Simulation summary

| Formula | Space group | System | Theory | Result |
|---|---|---|---|---|
| CsMg4Sb3 | P4/mmm | - | vdW-DF3-opt1 | volume per atom 31.1 Å³/atom |
| orthorhombic CoNiRe₄Sn₆ | Immm | - | SevenNet-0 (machine-learned potential) | volume per atom 20.0 Å³/atom |
| RbKZn2Bi2 | P-3m1 | - | PET-OMat-S (machine-learned potential) | K0 19 GPa |
| CaCu2Sn2 | C2/m | on the lattice of SrCu2Sn2 | SG4 | density of electronic states g(E) within roughly 0.2 eV on either side of the Fermi level 0.383 states/eV per atom |
| alpha-Ti | P63/mmc | +1% uniaxial strain along [11-20], other dimensions held | MEAM (force field) | softest optical mode frequency at q = 0 (negative if unstable) 169.8 cm-1 |
| triclinic GeSi₄Sn₃ | P1 | - | GFN1-xTB (tight binding) | max. Γ phonon freq. (computed cell) 500.9 cm-1; SiGe–SiSn mixing energy (C2/c endmembers as reference) -89.23 meV atom⁻¹ |
| orthorhombic PdPtTa₂ | Cmmm | - | PET-OMat-S (machine-learned potential) | Voigt–Reuss–Hill shear modulus 101.2 GPa; VRH-averaged elastic modulus E 263.1 GPa; isotropic Poisson ratio (VRH) 0.300; longitudinal wave velocity of the polycrystalline aggregate 4.589 km/s; transverse sound velocity vt of the polycrystalline aggregate 2.452 km/s; Debye temperature from elastic wave velocities 321.2 K |
| rhombohedral GeSb₂Se₄ | R3̄m | P = 1 GPa | HSE06 hybrid DFT | calculated energy gap 0.28 eV |